Task: estimate the rVV10 result for 1T-PtS2 (space group P-3m1) (+2% biaxial strain in the (10-10) plane).
Answer: calculated smallest direct gap 0.619 eV